DFT results

r²SCAN run on amorphous oxide of In and Ga in the atomic ratio 1:2, O atom (bonded to 1 In and 2 Ga; 1.92 Å from the defect) at interstitial H (charge -1; as a hydroxyl; nearest metals Ga at 2.5 Å, In at 2.6 Å, Ga at 2.6 Å, In at 2.8 Å and Ga at 2.9 Å) (remark: such values missed their lab check; a learned potential made the glass; metals trap two of the electrons, and in HSE06 such forms are almost never as stable as charge +1; includes a lasting rearrangement of the glass) finished: quadrupole coupling C_Q of ¹⁷O = 4.51 MHz, field-gradient asymmetry η = 0.72
LAK on r2SCAN geometries run on amorphous InGaZnO4 with a low mass density of 4.75 g cm⁻³, O atom (bonded to 2 In and 2 Zn; 3.58 Å from the defect) at an O vacancy holding one H (charge -1; as H on metal; the missing O was bonded to 2 In, 1 Ga and 1 Zn; nearest metals Zn at 2.1 Å, Ga at 2.2 Å, In at 2.6 Å, Ga at 3.2 Å and In at 3.2 Å) (remark: such values missed their lab check; a learned potential made the glass; it may ionize in a larger cell; metals trap two of the electrons, and in HSE06 such forms are almost never as stable as charge +1; includes a lasting rearrangement of the glass) finished: quadrupole coupling C_Q of ¹⁷O = 2.40 MHz
r2SCAN with semicore states run on amorphous oxide with a metal composition of In:Ga:Zn = 5:1:3, O atom (bonded to 2 In, 1 Ga and 1 Zn at 1.93 to 2.18 Å), pristine structure from quench run 2 (remark: such values missed their lab check; a learned potential made the glass) finished: quadrupole coupling C_Q of ¹⁷O = -2.69 MHz
HSE06 on r2SCAN geometries run on amorphous oxide with a metal composition of In:Ga:Zn = 1:3:6, O atom (bonded to 1 In, 1 Ga and 1 Zn; 2.97 Å from the defect) at an O vacancy holding two H (charge 0; as two H on metals; the missing O was bonded to 1 In, 1 Ga and 2 Zn; nearest metals Ga at 1.8 Å, Zn at 1.8 Å, Zn at 2.5 Å, In at 2.9 Å and Zn at 3.5 Å) (remark: such values missed their lab check; a learned potential made the glass; includes a lasting rearrangement of the glass) finished: quadrupole coupling C_Q of ¹⁷O = 4.42 MHz